First-principles data

crystal & space group & case & method & remark & result \\
\hline
a-InGaZnO$_{4}$ (low density, 5.53 g/cc) & - & O atom (neighbours Ga at 1.87 Å (which has 4 O), Zn at 2.01 Å (4 O), In at 2.14 Å (5 O), In at 2.43 Å (5 O)), pristine, quenched model 4 & HSE06 ΔSCF on r2SCAN geometries & not checked against measurements; a learned potential made the glass & O 1s BE shift vs. mean O BE of the defect-free film 0.90 eV \\
o-Hf$_{0.5}$Zr$_{0.5}$O$_{2}$(100) on a-Al$_{2}$O$_{3}$ & - & O atom (bonded to 2 Al at 1.77 to 1.93 Å and 1 Zr at 2.15 Å; 2.4 Å from the defect's centre; 1.0 Å into the amorphous Al2O3 from the interface) at interstitial H (charge -1; 2.3 Å into the amorphous Al2O3 from the interface) in a stack & PBEsol ΔSCF on HSE06 geometries & atoms' shifts narrowly missed their lab check; one small model of the interface; the alloy is an ordered stand-in; includes a wider rearrangement of the stack; atoms move off their sites & O 1s core-level shift relative to the same atom in the defect-free structure -0.15 eV; initial-state contribution to the O 1s core-level shift relative to the same atom without the defect -0.15 eV; core-hole screening contribution to the O 1s shift with respect to the same atom in the absence of the defect 0.00 eV \\
hydroxylated α-cristobalite SiO$_{2}$(101) (single silanols, 4.9 OH/nm²) & - & O atom (in C12H15HfO; bonded to H and Hf; accepting 2 H bonds from O) of the adsorbed product of the step O-Hf(MeCp)2(OMe)* + H2O + H2O → O-Hf(MeCp)2(OH)* + MeOH + H2O (earlier: Hf(MeCp)2Me(OMe) binds at O-H and loses Me as CH4), adsorbed at an areal density of 0.61/nm² & HSE06 ΔSCF on r2SCAN+rVV10 geometries & not checked against measurements; the product may have lower forms & O 1s core-level shift with respect to O bound to 2 H atoms in gaseous H$_{2}$O -2.48 eV \\
zinc-blende ZnS(110), with one H2S for each top Zn, a third of them split into SH and H & - & O atom (in ClMoO2; bonded to Mo; accepting an H bond from S; one of 2 alike) of the adsorbed product of the step S-H* + MoO2Cl2 → S-MoO2Cl* + HCl, coverage 0.82 per nm² & PBEsol ΔSCF on r2SCAN+rVV10 geometries & not checked against measurements; the surface is metastable, as it has a lower form; the product may have lower forms; less sure, as electrons probably drifted into a level that the hole pulls down & ΔBE(O 1s) vs. O bonded to Mo in MoO$_{2}$Cl$_{2}$(g) -2.84 eV \\
AlN(0001), with NH2 on three in four of the top Al atoms and NH3 on the rest & - & O atom (bonded to Mo; accepting an H bond from N; one of 2 alike) of intact adsorbed MoO2Cl2, coverage 1.00 per nm² & r2SCAN ΔSCF on r2SCAN+rVV10 geometries & not checked against measurements; the slab has an unscreened polarization field; less sure, as electrons probably drifted into a level that the hole pulls down & ΔBE(O 1s) vs. O bonded to Mo in MoO$_{2}$Cl$_{2}$(g) -3.15 eV; core-hole screening part of the O 1s CLS relative to O bonded to Mo in an isolated MoO$_{2}$Cl$_{2}$ molecule -1.53 eV \\
Mo(110), with half a layer of O in threefold hollows (2×1) & - & O atom (bonded to C, and to Mo of the surface) of intact adsorbed RuCpEt(CO)2, coverage 0.89 per nm² & r2SCAN ΔSCF on r2SCAN+rVV10 geometries & not checked against measurements & core-level O 1s binding-energy shift (relative to O bonded to C in gaseous RuCpEt(CO)2, after adding the adsorbate-free surface's work function) -2.24 eV; initial-state part of the O 1s shift (relative to O bonded to C in gaseous RuCpEt(CO)2, after adding the adsorbate-free surface's work function) 0.66 eV; final-state (screening) part of the O 1s shift (relative to O bonded to C in gaseous RuCpEt(CO)2, after adding the adsorbate-free surface's work function) -2.90 eV \\
amorphous mixed oxide of indium, gallium and zinc in the atomic proportions 1:1:4 & - & O atom (of a hydroxyl; neighbours Zn at 1.96 Å (which has 4 O), Zn at 1.99 Å (5 O), In at 2.21 Å (4 O); H at 0.979 Å; 0.98 Å from the defect) at interstitial H (charge -1; as a hydroxyl; nearest metals Zn at 2.4 Å, Zn at 2.6 Å, Zn at 2.6 Å, Ga at 2.7 Å and In at 2.7 Å) & LAK ΔSCF on r2SCAN geometries & a learned potential made the glass; the structure isn't a minimum in HSE06; it may ionize in a larger cell; metals trap two of the electrons, and in HSE06 such forms are almost never as stable as charge +1; without the cell's charged background, about 0.2 eV higher per unit of positive charge & O 1s BE shift vs. mean O BE of the defect-free film 0.50 eV \\
amorphous HfO2 between TiN(001) electrodes with 5.2 more O per nm² & - & added O atom (bonded to 2 Hf at 1.88 to 1.95 Å with an angle of 137°; 4.3 Å into the amorphous HfO2 from the electrode's outer plane) at interstitial O (4.3 Å into the amorphous HfO2 from the electrode's outer plane) in a stack & PBEsol ΔSCF on r2SCAN geometries & atoms' shifts narrowly missed their lab check; one small model of the interface; the stack has a lower, rebuilt form; includes a wider rearrangement of the stack; atoms move off their sites; the shift's zero is unsure by a few tenths of an eV & O 1s XPS peak shift toward higher binding energy relative to the mean line of defect-free a-HfO$_{2}$ at 3–5.5 Å from the metal -0.47 eV; O 1s initial-state BE shift relative to the average for atoms between 3 and 5.5 Å from the metal in pristine amorphous HfO$_{2}$ -0.45 eV; final-state contribution to the O 1s core-level shift relative to the average line 3 to 5.5 Å from the metal in defect-free amorphous HfO$_{2}$ -0.02 eV \\
Al$_{2}$O$_{3}$ on SiO$_{2}$ (both amorphous) & - & O atom (bonded to 1 Si at 1.59 Å and 1 Al at 1.78 Å with an angle of 132°; 2.7 Å from the defect's centre; 1.3 Å into the amorphous SiO2 from the interface) at an O vacancy (charge 0; 1.2 Å into the amorphous Al2O3 from the interface) in a stack & HSE06 ΔSCF & atoms' shifts narrowly missed their lab check; one small model of the interface & O 1s core-level shift relative to the same atom in the defect-free structure -0.36 eV \\
beta-N$_{4}$Si$_{3}$ & No. 176 & Mg atom occupying a Si lattice site paired with interstitial O ($\mathrm{Mg_{Si}}$–$\mathrm{O_{i}}$), charge -2, atom: O with 1 N at 1.51 Å and 1 Mg at 2.04 Å, part of the defect & PBEsol ΔSCF on r2SCAN geometries & such values missed their lab check & ΔE$_{B}$(O 1s) relative to O_N (q = +1) -4.59 eV \\
HfSiO$_{4}$ on (001) silicon & - & O atom (bonded to 2 Si at 1.63 to 1.66 Å with an angle of 141°; 5.4 Å into the amorphous HfSiO4 from the interface) in a stack & HSE06 ΔSCF & atoms' shifts narrowly missed their lab check; one small model of the interface & O 1s BE shift (reference: mean peak position inside the amorphous HfSiO$_{4}$ film) -0.10 eV \\
amorphous Al$_{2}$O$_{3}$ sandwiched between two W(110) electrodes & - & O atom (bonded to 3 Al at 1.79 to 1.82 Å; 3.5 Å into the amorphous Al2O3 from the electrode's outer plane) in a stack & PBEsol ΔSCF on r2SCAN geometries & atoms' shifts narrowly missed their lab check; one small model of the interface; the stack has a lower, rebuilt form; the shift's zero is unsure by a few tenths of an eV & ΔE$_{B}$(O 1s) relative to the a-Al$_{2}$O$_{3}$ average taken 3–5.5 Å from the metal electrode -0.56 eV; O 1s BE shift excluding final-state screening, referenced to the mean line of the amorphous Al$_{2}$O$_{3}$ region 3 to 5.5 Å from the metal -0.52 eV; screening contribution to the O 1s binding energy shift relative to the average at 3–5.5 Å from the metal in amorphous Al$_{2}$O$_{3}$ -0.04 eV \\
tetragonal O$_{3}$SrTi & - & interstitial H ($\mathrm{H_{i}}$), charge +1, atom: O with 1 H at 0.97 Å, 2 Ti at 2.11 Å and 4 Sr at 2.65 to 3.03 Å, 1.0 Å from the defect & HSE06 ΔSCF on r2SCAN geometries & such values missed their lab check & O 1s core-level shift relative to the same site in the perfect crystal 2.18 eV; O 1s core-level binding energy shift relative to the average over O sites in the perfect crystal 2.18 eV \\
monoclinic ZrO2(010) between TiN(001) electrodes with 5.5 more O per nm² & - & O atom (bonded to 4 Zr at 2.20 to 2.23 Å; 4.4 Å into the monoclinic ZrO2(010) from the electrode's outer plane) in a stack & PBEsol ΔSCF on r2SCAN geometries & atoms' shifts narrowly missed their lab check; one small model of the interface; the shift's zero is unsure by a few tenths of an eV & ΔE$_{B}$(O 1s) relative to the m-ZrO$_{2}$(010) average taken 3–5.5 Å from the metal electrode 0.08 eV; initial-state component of the O 1s binding-energy shift, referenced to the average peak position in m-ZrO$_{2}$(010) between 3 and 5.5 Å from the metal 0.08 eV; final-state contribution to the O 1s core-level shift relative to the mean line 3 to 5.5 Å from the metal in monoclinic ZrO$_{2}$(010) 0.00 eV \\
hafnon (HfO$_{4}$Si) & - & Y atom occupying a Hf lattice site ($\mathrm{Y_{Hf}}$), charge -1, atom: O with 1 Si at 1.60 Å, 1 Hf at 2.17 Å and 1 Y at 2.22 Å, 2.2 Å from the defect & PBEsol ΔSCF on r2SCAN geometries & such values missed their lab check & O 1s core-level binding energy shift from the defect-free crystal -0.64 eV \\
amorphous mixed oxide of indium, gallium and zinc in the atomic proportions 1:2:1 & - & O atom (of a hydroxyl; neighbours Ga at 1.86 Å (which has 5 O), In at 2.14 Å (6 O), In at 2.61 Å (4 O); H at 1.006 Å; 1.01 Å from the defect) at interstitial H (charge -1; as a hydroxyl; nearest metals Ga at 2.3 Å, In at 2.4 Å, Ga at 2.6 Å, Zn at 2.6 Å and In at 2.6 Å) & r2SCAN ΔSCF & a learned potential made the glass; metals trap two of the electrons, and in HSE06 such forms are almost never as stable as charge +1; includes a lasting rearrangement of the glass; without the cell's charged background, about 0.2 eV higher per unit of positive charge & O 1s BE shift vs. mean O BE of the defect-free film 0.98 eV \\
amorphous In-Zn oxide (In:Zn = 1:1) & - & O atom (neighbours In at 1.97 Å (which has 5 O), In at 2.08 Å (6 O), In at 2.12 Å (6 O); 3.8 Å from the defect) at an O vacancy (charge +2; the missing O was bonded to 3 In and 1 Zn; nearest metals In at 2.1 Å, Zn at 2.5 Å, In at 2.6 Å, In at 2.6 Å and In at 3.5 Å) & LAK ΔSCF on r2SCAN geometries & not checked against measurements; a learned potential made the glass; includes a lasting rearrangement of the glass; without the cell's charged background, about 0.2 eV higher per unit of positive charge & O 1s BE shift vs. mean O BE of the defect-free film -0.29 eV \\
Ga$_{2}$O$_{3}$ (amorphous) & - & O atom (neighbours Ga at 1.82 Å (which has 4 O), Ga at 1.87 Å (5 O), Ga at 1.94 Å (5 O); 3.14 Å from the defect) at an O vacancy (charge +2; the missing O was bonded to 3 Ga; nearest metals Ga at 1.8 Å, Ga at 2.2 Å, Ga at 2.4 Å, Ga at 2.4 Å and Ga at 3.2 Å) & LAK ΔSCF on r2SCAN geometries & not checked against measurements; a learned potential made the glass; includes a lasting rearrangement of the glass; without the cell's charged background, about 0.2 eV higher per unit of positive charge & O 1s BE shift vs. mean O BE of the defect-free film 0.33 eV \\
pristine ($\bar{1}$11) facet of m-ZrO$_{2}$ & - & O atom (bonded to H and C, and to Zr of the surface; donating an H bond to O) of intact adsorbed iPrOH, adsorbed at an areal density of 0.75/nm² & PBEsol ΔSCF on r2SCAN+rVV10 geometries & not checked against measurements & core-level O 1s binding-energy shift (relative to O bonded to H and C in gaseous iPrOH) -0.96 eV \\
bare (100)-oriented silicon surface with asymmetric dimers in a primitive (2×2) pattern & - & O atom (bonded to 2 H, and to Si of the surface) of intact adsorbed H2O, adsorbed at an areal density of 0.85/nm² & HSE06 ΔSCF on r2SCAN+rVV10 geometries & not checked against measurements & O 1s core-level shift with respect to O bound to 2 H atoms in gaseous H$_{2}$O 0.10 eV \\
amorphous mixed oxide of indium, gallium and zinc in the atomic proportions 5:1:3 & - & O atom (neighbours In at 2.09 Å (which has 5 O), In at 2.11 Å (5 O), In at 2.15 Å (5 O); 1.93 Å from the defect) at an O vacancy (charge +2; the missing O was bonded to 4 In; nearest metals In at 2.1 Å, In at 2.4 Å, In at 2.5 Å, In at 2.6 Å and Zn at 3.7 Å) & r2SCAN ΔSCF & not checked against measurements; a learned potential made the glass; without the cell's charged background, about 0.2 eV higher per unit of positive charge & O 1s BE shift vs. mean O BE of the defect-free film 0.09 eV \\
Al$_{2}$O$_{3}$ on InGaZnO$_{4}$ (both amorphous) & - & O atom (bonded to 1 C at 1.40 Å, 1 Ga at 2.02 Å and 1 Al at 2.03 Å; bonded to the added C; 0.2 Å into the amorphous InGaZnO4 from the interface) at C on O's site with added H (charge +4; spin moment 1 μB; 0.4 Å into the amorphous InGaZnO4 from the interface) in a stack & r2SCAN ΔSCF on HSE06 geometries & atoms' shifts narrowly missed their lab check; one small model of the interface; the mean of any spin-split line; includes a wider rearrangement of the stack; atoms move off their sites; a lower structure may be missing & O 1s core-level shift relative to the same atom in the defect-free structure 1.72 eV \\
4H-CSi & - & O atom occupying a C lattice site paired with an O atom occupying a C lattice site ($\mathrm{O_{C}}$–$\mathrm{O_{C}}$), 4H polytype, charge +2, on the C site with 4 Si at 1.88 to 1.90 Å, atom: O with 3 Si at 1.85 to 1.86 Å, part of the defect & r2SCAN ΔSCF & such values missed their lab check & ΔE$_{B}$(O 1s) relative to O_C (q = +2) -0.38 eV; initial-state term of ΔE$_{B}$(O 1s) (reference: O on the C site, defect charge +2) -0.87 eV; core-hole screening contribution to the O 1s binding-energy shift with respect to substitutional O_C with charge +2 0.49 eV \\
amorphous mixed oxide of indium, gallium and zinc in the atomic proportions 1:3:2 & - & O atom (neighbours Ga at 1.85 Å (which has 4 O), Ga at 1.99 Å (4 O), Zn at 1.99 Å (4 O), In at 2.37 Å (5 O); 2.45 Å from the defect) at an O vacancy (charge 0; the missing O was bonded to 2 In and 1 Ga; nearest metals In at 1.6 Å, Ga at 1.9 Å, In at 2.0 Å, Ga at 3.2 Å and Ga at 3.2 Å) & HSE06 ΔSCF on r2SCAN geometries & not checked against measurements; a learned potential made the glass & O 1s BE shift vs. mean O BE of the defect-free film 0.31 eV \\